HSE06 run on β-Ga2O3 [C2/m], Hf_Ga-Be_Ga pair, charge +1, spin 1/2, on the Ga site with 4 O at a mean 1.84 Å and the Ga site with 6 O at a mean 2.00 Å, about C1 symmetry, nucleus: Ga with 6 O at 1.92 to 2.11 Å, 2.11 Å from the atom with the most spin (remark: the isotropic part lacks core polarization) finished: isotropic hyperfine parameter a(⁶⁹Ga) = -45.8 MHz, axial hyperfine coupling constant b of ⁶⁹Ga (with A∥ = a + 2b) = -0.80 MHz
DD-PBE0 on HSE06 geometries run on GaN, Mn_Ga-Cd_Ga pair, charge -1, spin 2, about Cs symmetry, nucleus: Ga with 4 N at 1.90 to 1.96 Å, 3.2 Å from the atom with the most spin, mean of 2 alike (remark: the isotropic part lacks core polarization) finished: isotropic hyperfine parameter a(⁶⁹Ga) = 25.1 MHz, axial hyperfine coupling constant b of ⁶⁹Ga (with A∥ = a + 2b) = 1.62 MHz
HSE06 run on zinc-blende GaAs [F-43m], Si on As's site next to a vacancy of As, charge -1, spin 1/2, about C1 symmetry, nucleus: Ga with 3 As at 2.48 to 2.49 Å, with the most spin (remark: this charge is never the stable one; the isotropic part lacks core polarization) finished: isotropic hyperfine parameter a(⁶⁹Ga) = 2132 MHz, axial hyperfine coupling constant b of ⁶⁹Ga (with A∥ = a + 2b) = 69.8 MHz
PBEsol on HSE06 geometries run on zinc-blende GaP [F-43m], Cd on Ga's site next to O on P's site, charge -1, spin 1/2, about C3v symmetry, nucleus: Ga with 4 P at 2.36 to 2.37 Å, 3.99 Å from the atom with the most spin, mean of 3 alike (remark: this charge is never the stable one; probably depends on the cell's size; rough, as it's sensitive to the k-mesh; the isotropic part lacks core polarization) finished: isotropic hyperfine parameter a(⁶⁹Ga) = 26.2 MHz, axial hyperfine coupling constant b of ⁶⁹Ga (with A∥ = a + 2b) = 1.26 MHz